r²SCAN run on O at the fcc Ir Σ9 (114)[1-10] symmetric tilt GB, replacing iridium 0.6 Å from the grain-boundary plane, one solute atom for every 1.25 nm² (remark: this method missed its lab check; the solute relaxes over 1 Å off that site) finished: segregation energy from substitutional solution in bulk iridium (negative when the solute is bound) = -1.52 eV